Simulation summary

With HISS, we obtain for a Si dangling bond (backed by two Si and one Ge, a centre of the Pb family) near the interface of Si0.75Ge0.25(001)/SiO2 interface with Si0.75Ge0.25 pseudomorphically strained to Si (0.9 Å into the Si0.75Ge0.25 from interface 1, total charge -1, reaction: Si-H + H in a bond of the channel → bare Si + H2) (remark: one path at one site in one model; the bonds that change differ from those named; the same calculation in HSE06 missed its lab check) an activation barrier in the forward direction of 1.12 eV.